Calculated properties

HSE06 gives ScRhTe (F-43m) a theoretical energy band gap of 1.07 eV.
HSE06 gives xenotime-type lutetium arsenate a theoretical energy band gap of 5.83 eV.
LC-ωPBE gives RbK2ReO4 (I-4) (biaxial ε∥ = +0.8%, (001) plane) (remark: without LO-TO splitting) a maximum zone-center phonon frequency (no LO-TO splitting) of 907 cm⁻¹.
SevenNet-0 (machine-learned potential) gives FeMn4 (I4/m) (remark: not the ground state) a Voigt–Reuss–Hill shear modulus of 74.28 GPa, a Young's modulus E in the Hill approximation of 202.9 GPa, an elastic constant C11 of 327.4 GPa, an elastic constant C12 of 188.0 GPa, an elastic constant C13 of 236.9 GPa and an elastic constant C33 of 287.3 GPa.